DFT results

crystal & space group & case & experimental value & method & remark & result \\
\hline
hexagonal CoNi₃ & P6₃/mmc & (0001) facet & - & r2SCAN & on (0001), next to Co and Ni & r2SCAN dissociative adsorption energy of H₂S (adjacent fragments) -1.73 eV \\
orthorhombic MnFeOs₂ & Ama2 & (100) facet & - & r2SCAN & - & E_ads(N) from r2SCAN -1.31 eV \\
triclinic EuGe₁₅SiTe₃₁ & P1 & - & - & r2SCAN+rVV10 & - & V/N 33.4 Å3/atom \\
orthorhombic BaNb₂O₄ & Cmm2 & - & - & r2SCANh & - & V/N 14.2 Å3/atom \\
hexagonal LaZn₃P₃ & P6₃/mmc & (0001) facet & - & r2SCAN+rVV10 & may be polar & surface energy γ 0.86 J m-2 \\
rhombohedral Mn₃Ge₂ & R3̄m & - & - & r2SCAN & - & net magnetic moment μ 0.00 Bohr magnetons per atom \\
hexagonal TiPd₃ & P6₃/mmc & (202̄1) facet & - & r2SCAN & - & vacuum work function 4.65 eV \\
tetragonal SrCdPF & P4/nmm & - & - & r2SCAN+rVV10 & - & V/N 19.9 Å3/atom \\
Ca10(O2)(PO4)6 & P-3 & (01-12) surface & - & r2SCAN & - & surface energy γ 0.98 J m-2 \\
Na2CaGeO4 & I-4 & - & - & HSE06 & - & computed smallest direct band-gap energy Eg,dir 5.04 eV; theoretical density 3.05 g/cc; E_compound − E_competing phases 45 meV atom⁻¹ \\
trigonal Pt₂Ag₃F & P3̄m1 & - & - & r2SCAN & - & computed bandgap 0.00 eV \\
rhombohedral Ca₄MgO₅ & R3̄m & - & - & r2SCAN & - & theoretical density 3.43 g/cc; E_compound − E_competing phases 58 meV atom⁻¹; atomization energy per atom 5.54 eV atom⁻¹ \\
Bi2O2S & Pnnm & - & - & DD-r2SCANH with spin-orbit coupling & - & excess of the smallest direct bandgap over the fundamental bandgap at the DD-r2SCANH level 0.44 eV \\
β-SrCN₂ & - & - & SrCN2 (phase not stated): formation enthalpy = -72.5 kcal/mol (298 K) & r2SCAN+rVV10 & - & ΔEf -1.01 eV atom⁻¹ \\
orthorhombic La₂BiInO₇ & Imma & - & - & r2SCAN & - & V/N 14.8 Å3/atom \\
hexagonal NaReN₂ & P6₃/mmc & (101̄3) facet & - & r2SCAN+rVV10 & - & surface energy γ 2.18 J m-2 \\
CrB-type YSi & - & (010) facet & - & r2SCAN & - & r2SCAN E_ads(H₂, molecular) -0.17 eV \\
tetragonal Cd₂₉In₂Se₂₄S₈ & P4̄2m & - & - & r2SCAN+rVV10 & - & ΔEf -0.72 eV atom⁻¹ \\
TlMg5RhSn11O30 & Cm & - & - & HSE06 & - & V/N 13.1 Å3/atom \\
rhombohedral MgZrO₃ & R3̄ & (0001) facet & - & the study of adsorption in HSE06 (starting from r2SCAN's structures) & - & E_ads(F) from HSE06 2.03 eV \\
Mg3WO6 & R-3 & compare: mixture & - & RPBE against the same mixture relaxed again & - & ΔE_RPBE vs. competing-phase mixture 12 meV atom⁻¹ \\
tetragonal CsGaO₂ & I4̄2d & - & - & HSE06 & - & computed smallest direct band-gap energy Eg,dir 5.05 eV \\
monoclinic V₃Ni₁₀Zn & C2/m & (112) facet, spin-unpolarized & - & r2SCAN & - & surface energy γ 2.36 J m-2 \\
monoclinic Mg₃Ga₄O₉ & C2/m & - & - & r2SCAN & - & energy gain upon hole self-trapping 0.82 eV; separation between the STH level and the top of the valence band 1.97 eV \\